- Mg<sub>3</sub>Nb<sub>2</sub>O<sub>8</sub> (C2/m): MACE-MPA-0 (machine-learned potential) volume 12 Å^3/atom